According to Meep, on r2SCAN+D4, Li<sub>6</sub>SbTe<sub>2</sub> (space group P-3m1) has a WGP ER (λ = 248 nm) of 46.1 dB and a 248 nm transmittance as a wire-grid polarizer of 32 %.